* B$_6$CrNb$_4$ (Cmmm): r2SCAN meta-GGA magnetization M 0.19 μ_B/atom